DFT results

Crystal, Symmetry, Case, Method, Remark, Energy relative to the Pm order with 46% unlike pairs [meV/atom]
ordered InP₀.₃₇₅As₀.₆₂₅, "Pm, #6", Pm atomic arrangement with 50% mixed pairs, PBEsol, -, -1.549
MgCdCu2O4, Pm, Pm order with 62% unlike pairs, WC, doubtful: it includes the strain energy of another functional's geometry, 2.727